Computed values

Ca₂NiFeO₆ (C2/m) / r2SCAN+U / 3d orbital population per Ni atom (occupied states) 8.0 / occupied Ni 3d band centre relative to E_F -3.68 eV / 3d orbital population per Fe atom (occupied states) 5.6 / occupied Fe 3d band centre relative to E_F -5.76 eV / 2p orbital population per O atom (occupied states) 5.1 / occupied O 2p band centre relative to E_F -2.41 eV
C14H6CuN7 (C2221) / r2SCAN+rVV10 / E(VB) − E(VB−1) 0.00 eV
Rb2MnS3 (Cmce) / r2SCAN+rVV10 / mean Bader atomic volume of rubidium 28.4 Å^3 / mean Bader atomic volume of manganese 11.3 Å^3 / mean Bader atomic volume of sulfur 35.9 Å^3
Pd₂PtAg₅ (Immm) / r²SCAN / 4d orbital population per Pd atom (occupied states) 9.5 / occupied Pd 4d band centre relative to E_F -2.18 eV / 5d orbital population per Pt atom (occupied states) 9.2 / occupied Pt 5d band centre relative to E_F -2.31 eV / 4d orbital population per Ag atom (occupied states) 9.9 / occupied Ag 4d band centre relative to E_F -4.55 eV
Cs₂SiTe₂S (C2/m) / HSE06 / calculated direct gap E_g^dir 2.84 eV / calculated band gap in the presence of spin-orbit coupling 2.71 eV / calculated minimum vertical band gap in the presence of SOC 2.71 eV
UCoGa (P-62m) / r²SCAN / real dielectric function ε_1(633 nm) 1.1 / imaginary part of the dielectric constant at a wavelength of 633 nm 30
Mg₂In₅Bi₄ (P2/m) / r2SCAN+rVV10 / magnesium electric field gradient (V_zz) -0.29 ×10²¹ V/m² / Mg-site field-gradient asymmetry parameter 0.37 / Mg quadrupolar coupling magnitude 1.38 MHz / highest ν_NQR(Mg) 0.403 MHz
La₂Ir₃PtSb₄ (P-4m2) / r²SCAN / density of states at the Fermi level 0.58 per eV per atom
Tm(SeO₃)Cl (Pnma) / r²SCAN / electron effective mass m_n* (density of states) 12 m_0 / 300 K effective density of conduction-band states N_C 9.8e+20 per cm³ / energy of the next conduction band above the lowest one 0.00 eV / valence-band hole effective mass 3.6 m_0 / density-of-states mass m_d* for holes 6.9 m_0 / effective DOS N_v (T = 300 K) 4.5e+20 per cm³
Ca₂CdSnCl₈ (P2/m) / r2SCAN+rVV10 shifted to the HSE06 gap / long-wavelength refractive index 1.85 / ion-clamped dielectric constant 3.43 / real refractive index (589 nm) 1.90 / long-wavelength birefringence 0.054 / birefringence (λ = 589 nm) 0.057 / constringence 24
AgNiF₆ (R-3) / r2SCAN+U / C15 -10.2 GPa
Sc₆CoSb₂ (P-62m) / r²SCAN / volume per atom 21.9 Å^3/atom